## HF-mediated Si–N bond cleavage in the SiF3-NH2 cluster model of SiN_x in water, microsolvated by 3 extra waters, 1 mol/L etchant, associative route
LC-ωPBE-D3(BJ)/SMD//B3LYP-D4 results
remark: this method missed its lab check
Gibbs free energy of association of the separated reactants into the reactant complex at 25 °C: 31.2 kJ mol⁻¹
Gibbs free energy of the first transition state (Si-F bond formation and 2 H transfers) relative to the separated reactants at 25 °C: 35.3 kJ mol⁻¹
free energy of intermediate 1 (adduct) at 25 °C with respect to the separated reactants: -2.9 kJ mol⁻¹
ΔG(IM2) relative to isolated reactants (adduct, T = 25 °C): -52.2 kJ mol⁻¹
Gibbs energy ΔG of transition state 3 (silicon–oxygen bond formation) at 25 °C with respect to the reactants at infinite separation: -37.0 kJ mol⁻¹
Gibbs energy of the third reaction intermediate (adduct) minus the summed Gibbs energies of the individual reactants at 25 °C: -78.4 kJ mol⁻¹

## RhSi (P2_13), freestanding 0.54 nm (111) film, Rh-terminated upper face with the next Si layer 0.81 Å below the cut, dissimilar lower face, 8 atomic layers
RPBE on rescaled r2SCAN geometries results
density of states at the Fermi level: 0.833 states/(eV atom)

## monoclinic HfO2 (P21/c), W on Hf's site, charge 0, spin 1, about C1 symmetry, nucleus: Hf with 7 O at 2.05 to 2.24 Å, 3.42 Å from the atom with the most spin
HSE06 results
remark: hardly checked against measurements for such a metal; the isotropic part lacks core polarization
isotropic component of the ¹⁷⁷Hf hyperfine tensor: 5.21 MHz
axial hyperfine constant b of hafnium-177 with A∥ = a + 2b: 0.20 MHz

## bare Ru(0001), O atom (bonded to S, and to Ru of the surface; one of 2 alike) of intact adsorbed SO2, coverage 0.99 per nm²
PBEsol ΔSCF on r2SCAN+rVV10 geometries results
BE(O 1s) relative to the Fermi edge with single-line experimental calibration: 530.42 eV

## amorphous In-Zn-O with In:Zn = 1:3, O atom (bonded to 1 In and 3 Zn; 3.83 Å from the defect) at an O vacancy (charge 0; the missing O was bonded to 3 In and 1 Zn; nearest metals In at 2.0 Å, In at 2.0 Å, In at 2.7 Å, Zn at 2.7 Å and Zn at 2.9 Å)
r2SCAN results
remark: not checked against measurements; a learned potential made the glass; it may ionize in a larger cell; with the core hole its sign may differ
initial-state contribution to the O 1s binding energy shift from the average over O atoms in the defect-free film: 0.25 eV
O 1s BE shift (initial state only, same atom, defective minus pristine): -0.16 eV

## amorphous InGaZnO4 of low density (5.24 g/cm³), O atom (bonded to 1 In and 2 Ga; 2.85 Å from the defect) at an O vacancy holding two H (charge +2; as one H on metal and a hydroxyl; the missing O was bonded to 2 Ga and 2 Zn; nearest metals Ga at 1.8 Å, Ga at 1.9 Å, Zn at 2.6 Å, Zn at 3.4 Å and Zn at 3.6 Å)
r2SCAN results
remark: not checked against measurements; a learned potential made the glass; includes a lasting rearrangement of the glass; without the cell's charged background, about 0.2 eV higher per unit of positive charge; with the core hole its sign may differ
initial-state contribution to the O 1s binding energy shift from the average over O atoms in the defect-free film: 0.34 eV
O 1s BE shift (initial state only, same atom, defective minus pristine): -0.13 eV

## [P(OH)4]+ (solvent: water), four-coordinate tetrahedral, total spin 0
ωB97M-V/SMD//B3LYP-D4 with no outer waters results
P–OH Wiberg bond index: 0.87

## the gas-phase ion-pair formation e⁻ + BCl2(AsH3) → BCl(AsH3)⁺ + Cl⁻ + e⁻
ωB97M-V//ωB97X-D3(BJ) results
remark: not checked against measurements
reaction threshold energy from thermochemistry at 0 K: 7.54 eV

## C (Fd-3m), substitutional La dopant, using elemental reference phases for the atomic chemical potentials
HSE06 results
remark: not converged with the cell's size; a hybrid suits this metal reservoir poorly; not checked against measurements
E_form (EF at midgap): 20.72 eV
favoured charge state with the Fermi energy at the middle of the band gap: 0.00 e
defect formation energy ΔHD,q (q = +2, EF = EV): 18.55 eV
defect formation energy ΔHD,q (q = +1, EF = EV): 18.58 eV
defect formation energy ΔHD,q (q = 0, EF = EV): 20.72 eV
defect formation energy ΔHD,q (q = -1, EF = EV): 23.48 eV

## 1T-HfS2, Sc atom occupying a Hf lattice site
DD-RSH-CAM results
remark: this method missed its lab check
highest stable defect charge state: 0.00 e
lowest stable charge state q: -1 e

## the aqueous cleavage of the Ge-Ge bond of Ge(OH)2-Ge on an edge of a ten-atom cage cut from germanium and capped with H, as on a (100) face (a cluster model of germanium) by HF, 3 further explicit waters, etchant at 1 mol/L, associative path
r2SCAN-D4/SMD//B3LYP-D4 results
remark: this method missed its lab check; the change with temperature is unreliable; ωB97M-V's barriers for Ge and SiGe are far above those from measured etch rates
lg(k/s⁻¹) per bond from Eyring theory at 80 °C and c(etchant) = 1 mol/L: -5.3

## gas-phase reaction MoCl5 + cyclo[OSiH2OSiH2OSiH2OSiH2] → Mo(OSiH2OSiH2OSiH2OSiH2Cl)Cl4, second reactant: a molecular model of a siloxane ring of four Si; surface modeled: silica
PW6B95-D3(BJ)//ωB97X-D3(BJ) results
remark: not checked against measurements
activation enthalpy ΔH‡ at 298 K for the doublet pathway from isolated reactants: 29.9 kJ mol⁻¹

## thin melt-quenched Cu2O film on fcc Cu(111), 41×10¹⁴ atoms/cm² in the layer, 2-sample average, 89 Å² lateral cell
r2SCAN results
remark: a learned potential made the layer
average Cu-Cu bond length between deposited atoms and substrate atoms: 2.67 Å
mean length of the Cu–O bonds joining the added atoms to the substrate: 2.13 Å

## nitrogen substituting for oxygen in amorphous indium gallium zinc oxide (In:Ga:Zn = 3:1:1), parent site O, CN = 3: Zn (1.92 Å), In (2.06 Å), In (2.08 Å)
HSE06 results
remark: a learned potential made the glass; not checked against measurements, and a related check on crystals missed; a single hole may be bound too weakly; one site in one model
effective Hubbard correlation energy U of the defect: 0.11 eV

## the gas-phase reaction Al(CH3CH(CH2)CH3)Br2 → AlHBr2 + CH3C(CH2)CH3
optB88-vdW//PBE0-D3(BJ) results
remark: the same calculation in ωB97M-V missed its lab check
298 K enthalpy of reaction: 102.1 kJ mol⁻¹

## quartz (SiO2) (P3_221), Cr atom occupying a Si lattice site, charge +1, spin 1/2, about C2 symmetry, nucleus: O with 2 Si at 1.60 to 1.62 Å, 3.54 Å from the atom with the most spin, mean of 2 alike
HSE06 results
Fermi contact hyperfine coupling a_iso of ¹⁷O: -1.38 MHz
anisotropic part b of the ¹⁷O hyperfine interaction (A∥ = a_iso + 2b): -0.48 MHz
¹⁷O NQCC: -5.35 MHz
η_EFG: 0.26
∫(ρ↑ − ρ↓) dV over the atom's Voronoi cell: 0.001 electrons
p-projected spin magnetization within the atom's PAW sphere: 0.001 electrons

## a-InGaZnO (In:Ga:Zn = 1:3:6), O atom (bonded to 1 In and 3 Zn; to 1 In and 2 Zn without the defect; 3.38 Å from the defect) at interstitial H (charge +1; as a hydroxyl; nearest metals Zn at 2.5 Å, Zn at 2.7 Å, In at 2.7 Å, Zn at 2.7 Å and Ga at 2.8 Å)
r2SCAN results
remark: such values missed their lab check; a learned potential made the glass; includes a lasting rearrangement of the glass
oxygen-17 quadrupolar coupling C_Q: 2.23 MHz
quadrupolar asymmetry: 0.52

## pristine (110) facet of rutile-type SnO2, surface Sn atom (bonded to 5 O, and to Cl of the adsorbate; 1.3 Å below the adsorbate-free surface's top heavy atom; one of 2 alike) beside the adsorbed product of the step MoO2Cl2 → MoO2Cl* + Cl*, coverage = 0.78/nm2
r2SCAN on r2SCAN+rVV10 geometries results
remark: the product may have lower forms
ground-state partial charge on Sn from Bader analysis: 2.47 e
Bader charge on core-ionised Sn, counting the hole's positive charge: 2.74 e
range (max − min) of Sn 3d5/2 shifts over like atoms in the initial-state approximation: 0.28 eV

## the gas-phase reaction NiF2 + H2 → NiHF + HF
CCSD(T)//PBE0-D3(BJ) results
remark: not checked against measurements; the program warned about an electronic state; oxidative addition wasn't searched
one-step enthalpic barrier at 298 K, measured from the isolated reactants: 73.8 kJ mol⁻¹

## Ru2Al3 (I4/mmm), randomly placed Ru vacancies, 6.0 per 100 lattice sites, or 15% of the Ru sites, atoms at rest, averaged over directions
r2SCAN + Kubo-Greenwood on PBEsol geometries results
remark: not checked against measurements
residual electrical resistivity: 117 μΩ cm
residual electrical resistivity normalized by defect concentration: 20 μΩ cm per % of sites

## m-Hf0.5Zr0.5O2 (-101) slab in vacuum (P21/c, 8 cation layers), alternating Hf/Zr layers, 2 substitution(s) of 2 F for one O per 35 Å² cell on each side
one-shot HSE06 on r2SCAN+rVV10 orbitals and geometries results
remark: not checked against measurements
specific surface energy (mean of both faces, relative to the crystal and free HF and H2O at 0 K): -0.54 J/m2
total energy referenced to the monoclinic (P21/c) bulk crystal and isolated HF and H2O at T = 0 K: -147.2 meV per cation
substitution energy per O replaced with 2 F, relative to the clean slab, with HF as reactant and H2O as by-product (negative if exothermic): -2.135 eV
ΔIP vs. bare film (bulk VBM reference, mean of both surfaces): 2.50 eV

## α-Al2O3 (R-3c), O interstitial, charge -1, spin 1/2, about C2 symmetry, nucleus: Al with 6 O at 1.86 to 2.03 Å, 2.48 Å from the atom with the most spin, mean of 2 alike
r2SCAN on HSE06 geometries results
remark: this charge is never the stable one
e²qQ/h of ²⁷Al: 5.28 MHz
∫(ρ↑ − ρ↓) dV over the atom's Voronoi cell: 0.001 electrons

## Ir (Fm-3m), Ti-O complex (substitutional Ti and off-center substitutional O on two Ir sites), supercell of 108 sites, pair distance 1.87 Å, ideal sites 2.72 Å apart, 2 shared host neighbours, O with 2 neighbouring Ir
PBEsol on rescaled r2SCAN geometries results
remark: the same calculation in r2SCAN missed its lab check on indium's pairs in Cu and Ag; may include binding to the vacancy beside O; the interaction reaches far, so further shells and periodic images may matter
E_bind (> 0 attractive, < 0 repulsive): 0.794 eV

## the gas-phase dissociative electron attachment e⁻ + SnClI2 → SnClI + I⁻
PBE0-D3(BJ)//ωB97X-D3(BJ) results
remark: not checked against measurements
reaction threshold energy from thermochemistry at 0 K: -1.93 eV